According to hybrid DFT (HSE06), interstitial C near the interface of SiO2 on 4H-SiC(1-100) (0.6 Å into the amorphous SiO2 from interface 2, bonded to 1 O + 1 Si at charge +2, bonded to 3 Si at charge -2) (remark: one site in one model; includes a wider rearrangement of the stack; this method missed its lab check; includes rebonding) has an E_opt(-1 → 0) above EV of 4H-SiC of 1.34 eV, a relaxation energy after the vertical transition from charge -1 to 0 of 1.56 eV and a mass-weighted displacement ΔQ between charge states 0 and -1 of 15.2 amu^½ Å.